Calculated properties

orthorhombic NbBeZn [Imma] by GGA-PBE → formation energy -0.15 eV per atom
triclinic SbAsI<sub>4</sub>Br<sub>2</sub> [P1] by r²SCAN+rVV10 → formation energy -0.36 eV per atom
HgCdGeTe4 [I-4] by r²SCAN+rVV10 → formation energy -0.22 eV per atom
rhombohedral Hg<sub>2</sub>InNbF<sub>6</sub> [R3] by r2SCAN meta-GGA → formation energy -2.39 eV per atom
orthorhombic Tl<sub>2</sub>PtS<sub>2</sub> [Cmc2<sub>1</sub>] by r²SCAN+rVV10 → formation energy -0.43 eV per atom
triclinic K<sub>6</sub>BaP<sub>8</sub>O<sub>20</sub> [P-1] by r²SCAN+rVV10 → formation energy -2.34 eV per atom
monoclinic AlI<sub>3</sub> (aluminium triiodide) [P2<sub>1</sub>/c] by r²SCAN+rVV10 → formation energy -0.73 eV per atom; vs experiment: formation enthalpy -315 kJ/mol (298 K)
hexagonal Sc<sub>2</sub>Hf<sub>3</sub>Si<sub>3</sub> [P6<sub>3</sub>/mcm] by r2SCAN meta-GGA → formation energy -0.78 eV per atom
hexagonal zirconium monophosphide by r2SCAN meta-GGA → formation energy -1.56 eV per atom
hexagonal Zr<sub>2</sub>BTe [P6<sub>3</sub>/mmc] by r2SCAN meta-GGA → formation energy -0.94 eV per atom
hexagonal KGeP [P6<sub>3</sub>mc] by r²SCAN+rVV10 → formation energy -0.39 eV per atom
cubic Ba<sub>2</sub>CaSeO<sub>6</sub> [Fm-3m] by r2SCAN meta-GGA → formation energy -2.38 eV per atom
hexagonal TiCoB [P-62m] by r2SCAN meta-GGA → formation energy -0.68 eV per atom
BiAlO3 [P4mm] by GGA-PBEsol → formation energy -2.15 eV per atom
trigonal LiSiC [P-3m1] by r²SCAN+rVV10 → formation energy -0.15 eV per atom
trigonal NaLiHg<sub>2</sub>As<sub>2</sub> [P-3m1] by r2SCAN meta-GGA → formation energy -0.31 eV per atom
LiCa2BC2 [P42/mnm] by r2SCAN meta-GGA → formation energy -0.19 eV per atom
tetragonal Zr<sub>4</sub>RuP [P4/mcc] by r2SCAN meta-GGA → formation energy -0.70 eV per atom
rhombohedral ordered Ga<sub>1.5</sub>Al<sub>0.5</sub>O<sub>3</sub> [R3] by HSE06 hybrid DFT → formation energy -2.23 eV per atom
tetragonal LiPdBe<sub>2</sub> [P4/mmm] by r2SCAN meta-GGA → formation energy -0.17 eV per atom
SrSn2As2 [R-3m] by r²SCAN+rVV10 → formation energy -0.66 eV per atom
cubic Tl<sub>3</sub>NbTe<sub>4</sub> [I-43m] by r²SCAN+rVV10 → formation energy -0.38 eV per atom
hexagonal Mg<sub>2</sub>Ga [P-62m] by r2SCAN meta-GGA → formation energy -0.15 eV per atom; vs experiment: Mg2Ga (P-62c): formation enthalpy -27.2 kJ/mol, or -0.0941 eV/atom (derived from measured fusion and liquid mixing enthalpies, fusion and mixing calorimetry)
LiAuS2 [Cm] by GGA-PBE → formation energy -0.50 eV per atom